Formula & Symmetry & Case & Method & Remark & Conduction-band effective mass [m₀] \\
\hline
GdCuSTe & R$\bar{3}$m, no. 166 & -0.5% uniaxial strain along [0001] & GGA-PBEsol & doubtful & 7.67 \\